Calculated properties

Si: silicon with 1 C, 2 O and 1 H added, and 1 Si removed, structure 3b3952 by DFT (r2SCAN) => E_rel (start = 0) -1.97 eV